HfZrO4 (hafnium zirconium oxide) (space group P-1), Li replacing Zr, an ordered alloy | r²SCAN (remark: this charge state isn't settled) | distance from the Li atom to its nearest neighbour, O (charge +1) 1.91 Å | displacement of the Li atom from the lattice site (charge +1) 0.81 Å | distance from the Li atom to its nearest neighbour, O (charge -2) 1.93 Å | displacement of the Li atom from the lattice site (charge -2) 0.24 Å
rhombohedral AlLaO3, Li interstitial | HSE06 (remark: this charge state isn't settled) | distance from the Li atom to its nearest neighbour, O (charge +1) 1.86 Å